First-principles data

crystal  symmetry  system  functional  substitution energy [eV]
Ti2Mo6CN3  C2  O substituting for N (next to 6 Mo), 1 in 9  DFT-PBEsol  -0.67